First-principles data

tetragonal potassium chromium fluoride (K$_{3}$CrF$_{7}$) in P4/mbm, -1.5% [100] uniaxial strain | SevenNet-l3i5 (machine-learned potential) | mean atomic volume 17 Å³/atom
MgZnSi2N4 in P21, -4.5% uniaxial strain along [001] | GGA-PBE (remark: doubtful) | m$_{h}$* (harmonic average over directions) 1.447 m_e